Computed values

rhombohedral KPt2Se3 (R-3m) / r²SCANh / theoretical minimum direct energy gap 1.599 eV
tetragonal K2CdSnS4 (I-42m) / SCAN0 / theoretical Eg 4.24 eV [lab value: K2CdSnS4 (monoclinic): band gap = 2.2 eV]
trigonal In2Ga4P3Sb3 (P3m1) / PBEsol / atomic volume 26.0 Å³/atom
tetragonal CsMg4Sb3 (P4/mmm), at 2 GPa / HSE06 (remark: without LO-TO splitting) / ω_max(Γ) 289 1/cm
tetragonal AgLaSn (P4/nmm) / r²SCAN / heat of formation -0.68 eV atom⁻¹
cubic Ni2AgSb (Fm-3m), at the lattice parameters of Ni2CuSb / BEEF-vdW / net magnetization 0.00 μ_B/atom
orthorhombic CaMgAg2Zn (F222) / MACE-MPA-0 (machine-learned potential) / atomic volume 22.1 Å³/atom
rhombohedral Pb3Cd2S2Se3 (R3m) / PET-OMat-S (machine-learned potential) / Voigt–Reuss–Hill shear modulus 20.09 GPa / modulus of elasticity (Hill average) 53.70 GPa / c11 79.14 GPa / c12 43.04 GPa / c13 42.25 GPa / c33 78.55 GPa
cubic ZrTiMoPd (F-43m) / r²SCAN+D3(BJ)-ATM / electronic DOS in a window of about ±0.2 eV centered on the Fermi energy 0.441 states/eV per atom / mean Fermi speed 3.825 10⁵ m/s / Drude ħω_p (rms average over x, y and z) 3.388 eV / orientation-averaged ρλ product 19.21 10⁻¹⁶ Ω m²
trigonal CdBe5S4Te2 (P3m1) / HSE06 / heat of formation -0.74 eV atom⁻¹
KRbMg2P2 (P4mm) / PBEsol / lowest zone-center optical phonon frequency (negative if imaginary) 85.89 1/cm / average lattice thermal conductivity at 300 K 2.900 W/(m K) / κph(300 K) perpendicular to the c axis 3.821 W/(m K) / phonon thermal conductivity along the c-axis at 300 K 1.058 W/(m K) / average κL at 300 K (isotopically pure) 2.943 W/(m K)
orthorhombic NbRu5 (Cmmm), at the lattice parameters of NbNi5 / PBEsol / lowest zone-center optical phonon frequency (negative if imaginary) 213.8 1/cm